Simulation summary

crystal & space group & system & functional & remark & net magnetic moment of the simulation cell (spin only) [μ_B] & maximum atom-resolved spin moment [μ_B] \\
\hline
tin diselenide & I-42d & P_Se defect, 1 in every 20 substituted & DFT (PBEsol) & - & 1 & 0.811 \\
magnesium cobalt sulfide & Fd-3m & I_S defect, 1 in every 16 substituted & DFT (PBEsol) & doubtful & 0.194 & 0.043 \\
cubic BaSnO3 & Pm-3m & neutral Sn vacancy, 40-atom cell & DFT (PBEsol) & doubtful: the moment doesn't fit the electron count, so bands are partly filled on this k-mesh & 3.333 & 0.316 \\
LaSc2RuO6 & R3 & P_O defect (3-fold site), 1 in every 24 substituted & DFT (r2SCAN) & - & 5 & 0.701 \\